Computed values

At the PBE+D3 level, N substituting for O (site 6 of 8) in MgZnO2 (space group Pm) (12.5% N) shows a net μ_spin per cell of 1 μ_B and a largest local magnetic moment (spin contribution) of 0.718 μ_B.
At the GGA-PBE level, a neutral V vacancy (6-fold site) in Ta2VN3 (space group P3) (36-atom cell) shows a density of states N(E) averaged over approximately EF ± 0.4 eV of 0.235 states/eV per atom.
According to GGA-PBEsol, neutral Co on the Cu site (CoCu) (next to 8 Al and 3 Co) in CoAgCu₂Al₆ (space group P3m1) (30-atom cell) has an average nearest-neighbor outward relaxation at the defect site of -0.050 Å and a maximum displacement of a host atom from its unrelaxed position of 0.111 Å.
At the PW91 level, the Ni₃Sn₄ (001) surface (space group C2/m) (5.1 Å film) (remark: doubtful: it includes the strain energy of another functional's geometry) shows a surface energy of 0.98 J/m2.
According to r²SCAN, Co replacing Fe (CoFe) in beta-FeB (space group Pnma) (6.25% Co) has a density of states N(E) averaged over approximately EF ± 0.4 eV of 0.576 states/eV per atom, a spin polarisation of the electronic states near the Fermi level of -34.99 %, a net μ_spin per cell of 28.66 μ_B and a largest local magnetic moment (spin contribution) of 2.086 μ_B.
At the GGA-PBEsol level, Pb₃STe₂ (space group I4/mmm) shows an elastic modulus C33 of 127.0 GPa, an elastic modulus C44 of 14.58 GPa, a Poisson's ratio (Voigt–Reuss–Hill average) of 0.260, a longitudinal wave velocity of the polycrystalline aggregate of 3.211 km/s, a polycrystalline transverse sound velocity of 1.828 km/s and a Debye characteristic temperature from elastic data of 192.6 K.
At the TPSS level, a two-dimensional crystal of SnSSe (space group C2/m) (2 layers) shows an E_vac − E_VBM of 6.22 eV.
At the PET-MAD-S 1.6 (machine-learned potential) level, the SnP (110) surface (space group I4mm) (13.5 Å film) shows a surface energy of 0.51 J/m2.
At the MACE-MPA-0 (machine-learned potential) level, ordered Ta₀.₇₅Nb₀.₂₅NO (space group Cm) shows an isotropic shear modulus μ (Hill approximation) of 63.97 GPa, a VRH Young's modulus of 173.3 GPa, a highest Gamma-point phonon wavenumber of the calculated cell of 904.0 cm-1, a TaNO–NbNO mixing energy (C2/m endmembers as reference) of -3.815 meV atom⁻¹, a Poisson's ratio (Voigt–Reuss–Hill average) of 0.355 and a longitudinal wave velocity of the polycrystalline aggregate of 6.153 km/s.
At the DFT-LDA level, the TlGaTe₂ (100) surface (space group I4/mcm) (12.5 Å film) shows an E_vac − E_CBM of 4.92 eV.
According to GGA-PBEsol, Sc2AlGaN4 (space group Cm) has a hole effective mass mh* harmonically averaged over directions of 0.420 m0.
According to DFT-LDA, the Ge₂BiSbTe₅ (010) surface (space group Cm) (6.1 Å film) has an E_vac − E_CBM of 4.00 eV.